DFT results

formula	space group	system	method	remark	result
the reactant complex of the gas-phase protolysis In(CH3)2Cl + HCl → In(CH3)Cl2 + CH4	-	singlet	PW6B95-D3(BJ)//ωB97X-D3(BJ)	not checked against measurements	enthalpy relative to the separated reactants at 298 K -29.2 kJ mol⁻¹
6-atom zinc nucleus on the clean InP(110) surface	-	unreacted adsorbed state	rev-vdW-DF2	the same calculation in r2SCAN+rVV10 missed its lab check; the flat form isn't level	flat-lying to heaped or upright conversion energy 0.05 eV
Si0.5Ge0.5(100)-2×1 with one F saturating the dangling bond of each dimer atom	-	etch step F2(g) → F (on a further Ge) + F (on the site's neighbour Si and a further Ge), with the surface's Si-Ge parted (the first reaction of F2 near the Si-Si back bond of (*Si)2SiF2; once the site has reacted with 1 F2), near the site: one Si that starts bonded to Si at 2.33, Ge at 2.39, Ge at 2.39 and Ge at 2.40 Å, 1.22 nm² cell	r²SCAN+rVV10	this method missed its lab check on barriers; another bond may react more easily; one random arrangement of the alloy	activation barrier relative to the adsorbed reactants 0.07 eV; E(TS) − E(separated reactants) -0.16 eV; reverse activation energy 4.83 eV; E_a,overall (largest value of later-state energy minus earlier-state energy) 0.07 eV
bare α-quartz SiO2(0001) with a siloxane-bridged termination	-	one impact of a neutral 50 eV Ar atom, incident along the normal, aimed at a point 0.1 Å from the highest Si atom, on a line that passes 1.57 Å from O at the top and 1.51 Å from O 0.1 Å below the top, slab at 0 K	r²SCAN+rVV10 on r²SCAN geometries	not checked against measurements; one trajectory, not a mean	E_final − E_initial (relaxed slab + outgoing species at rest vs. untouched slab + free projectile) 4.02 eV
wurtzite GaN	P63mc	P on N's site next to interstitial F, net spin 0 μB at charge +3 and 1 μB at charge +2, in a metastable form at charge +3	HISS	it has rearranged away from the named sites; one charge is never the lowest (negative U); such values missed their lab check	ΔE_rel at q = +3, initial geometry q = +2 0.62 eV; Huang–Rhys S of the final charge state +3 after a vertical transition at the geometry of charge state +2 16; effective phonon energy at charge +3, +3/+2 configuration coordinate 32 meV; ΔE_rel at q = +2, initial geometry q = +3 0.69 eV; Huang–Rhys S of the final charge state +2 after a vertical transition at the geometry of charge state +3 18; effective phonon energy at charge +2, +3/+2 configuration coordinate 34 meV
rutile-structured TiO2 with Ti-site co-substitution of 2 In and 1 Mo per 16-f.u. supercell	-	lowest-energy configuration found, relaxed to zero stress, space group P1, parent rutile axes with a ≤ b	PBEsol on r²SCAN+rVV10 geometries	not checked against measurements; the rutile cell can't hold a distortion that may lower it	average Born effective charge of Ti along the a axis 5.90 e; average Born effective charge of Ti along the b axis 5.89 e; site-averaged BEC of Ti along c 7.13 e; average Born effective charge of In along the a axis 3.93 e; average Born effective charge of In along the b axis 3.89 e; site-averaged BEC of In along c 3.96 e
bare Ag(111)	-	ordered monolayer of the alcohol C12H26O (R-OH → RO* + ½ H2, R = dodecyl), 3.97 molecules per nm², 2 per cell	optB88-vdW on rev-vdW-DF2 geometries	not checked against measurements	reaction energy per molecule relative to the uncoated surface and gas-phase molecules (negative = favorable) -1.17 eV
the aqueous cleavage of the Si-O bond of SiF2-O in the ring SiF2O(SiH2O) (a cluster model of strained SiO2) by HF with H3O⁺	-	3 further explicit waters, etchant at 1 mol/L, its parts already together, associative path	ωB97M-V/C-PCM//B3LYP-D4	this method missed its lab check	free energy of the pre-reaction complex with respect to the isolated reactants at 25 °C 34.5 kJ mol⁻¹; free energy ΔG of the reaction intermediate referenced to infinitely separated reactants (adduct, 25 °C) -19.5 kJ mol⁻¹; Gibbs energy ΔG of the post-reactive complex relative to the reactants at infinite separation (25 °C) -100.8 kJ mol⁻¹
hafnon (HfSiO4)	-	pair made of a missing O atom and antisite Si on the Hf sublattice (v_O–Si_Hf), charge +1, spin 1/2, about Cs symmetry, nucleus: Si with 3 O at 1.62 to 1.63 Å, with the most spin	r²SCAN on HSE06 geometries	this charge is never the stable one; the isotropic part lacks core polarization	²⁹Si a_iso -734 MHz; axial component b of the ²⁹Si hyperfine tensor (A∥ = a + 2b) -48.7 MHz
clean monoclinic HfO2(001) surface	-	C atom (bonded to 2 F and C) of intact adsorbed hexafluorobutadiene, adsorbed at an areal density of 0.95/nm²	r²SCAN ΔSCF on r²SCAN+rVV10 geometries	not checked against measurements; the surface is metastable, as it has a lower form; at best metastable, as a reacted form is lower; a bond of the surface opens	C 1s core-level shift (CLS) from the line of C with bonds to 2 F and to C in gas-phase C4F6 -0.68 eV; C 1s BE shift due to initial-state effects (ref. C bound to 2 F and C in C4F6 vapour) 0.42 eV; core-hole screening contribution to the C 1s binding energy shift with respect to C bound to 2 F and another C in gaseous C4F6 -1.10 eV
a shorted capacitor of wurtzite Al0.67Sc0.33N (0001) between Pt(111) electrodes	-	8 cation planes thick, ordered alloy with zigzag chains of the rarer cation, fcc Pt strained to fit the film, abrupt single-domain model, with Ru in place of the metal of the electrode's first plane at its top interface, polarized toward the top interface	TASK on r²SCAN+rVV10 geometries	not checked against measurements	out-of-plane electric field E_z inside the film (negative if antiparallel to P) -0.2 MV/cm
pristine RuAl(110)	-	ordered monolayer of the thiol C11H22S (R-SH → RS* + ½ H2, R = undec-10-enyl), surface density 5.32 molecules per nm², 2 in each cell	rev-vdW-DF2	this kind of calculation missed its lab check; r2SCAN+rVV10's magnetism here may be an artefact; such tilts were far too large	average tilt of the tails away from the perpendicular to the surface 25 °